First-principles data

MgIn3 (space group I4/mmm), fixed TiIn3 cell by r2SCAN meta-GGA -> wavenumber of the lowest-lying optical phonon at the Brillouin zone centre (negative if imaginary) 71.62 cm⁻¹
Sr3AlIn2 (space group P4/mmm) by PET-OMat-S (machine-learned potential) -> second-order elastic constant C44 30.46 GPa, Poisson's ratio (Voigt–Reuss–Hill average) 0.240, polycrystalline longitudinal sound velocity 3.530 km s⁻¹, aggregate shear-wave velocity V_S 2.065 km s⁻¹, Debye temperature (elastic) 212.9 K
Zr3Mo (space group Imma) by r2SCAN+D3(BJ)-ATM+SOC -> mean density of states in a window of roughly ±0.4 eV centred on E_F 1.156 states/eV per atom
WNbCN (space group Pmma), fixed TaNbCN cell by r2SCAN+rVV10 -> computed band-gap energy 0.0 eV
AlGa3GeO8 (space group Cm) by HSE06 hybrid DFT (remark: doubtful: it includes the strain energy of another functional's geometry) -> enthalpy of mixing ΔH_mix from the C2/m end members Ga4GeO8 and Al4GeO8 -1.274 meV/atom
TiMnRhGe (space group F-43m), biaxially strained by -0.8% in the (001) plane by DFT-LDA (remark: doubtful: the gap is so narrow that the bands may be crossed or inverted) -> computed minimum direct band gap 0.112 eV
MgTa3B8 (space group P6/mmm) by HISS+SOC -> mean density of states in a window of roughly ±0.4 eV centred on E_F 0.199 states/eV per atom
SrRu2GeAs (space group I4mm) by HISS -> mean atomic volume 19 Å³ per atom
Ni2GeSb (space group P-6m2) by TM -> mean atomic volume 15 Å³ per atom
SrPdBr6 (space group R-3m) by rev-vdW-DF2 -> mean atomic volume 32 Å³ per atom
Ga4C3 (space group R-3m), fixed Al4C3 cell by HSE06 hybrid DFT -> computed minimum direct band gap 2.552 eV
IrGa2 (space group Immm) by r2SCAN meta-GGA -> enthalpy of formation -0.4 eV per atom
WTa2S2Se4 (space group Cm) by HSE06+D3(BJ) -> mean atomic volume 19 Å³ per atom
SrAl2O4 (space group Pnma) by r2SCAN meta-GGA -> enthalpy of formation -3.2 eV per atom; vs expt.: SrAl2O4 (P21): formation enthalpy -2338.9 kJ/mol (298 K)
zinc blende BeSe, biaxially strained by -0.8% in the (110) plane by HSE06 hybrid DFT -> computed minimum direct band gap 5.419 eV; vs expt.: unstrained BeSe (zincblende, F-43m): smallest direct gap 5.5 eV (direct gap at zone centre)
HfPd2Mn (space group I4/mmm) by PET-OMat-S (machine-learned potential) -> G_H 51.05 GPa, Young's modulus (Voigt–Reuss–Hill average) 132.0 GPa, second-order elastic constant C11 129.2 GPa, second-order elastic constant C12 70.69 GPa, second-order elastic constant C13 101.5 GPa, second-order elastic constant C33 202.8 GPa